Calculated properties

[r2SCAN] ZrP2S6 (P42/m): electron effective mass m_n* (density of states) = 0.87 mₑ, CB effective density of states at 300 K = 2e+19 per cm³, energy separation between the two lowest conduction bands = 0.48 eV, m_h = 0.97 mₑ, hole DOS effective mass = 3.3 mₑ, effective density of states for holes at T = 300 K = 1.5e+20 per cm³
[r2SCAN] Ta6NbPt (Amm2): absorption cross section per particle volume (C_abs/V) for a small sphere immersed in water, 400 to 700 nm = 14 μm²/μm³, absorption cross section per particle volume (C_abs/V) for a small sphere immersed in water, 700 to 1350 nm = 3.0 μm²/μm³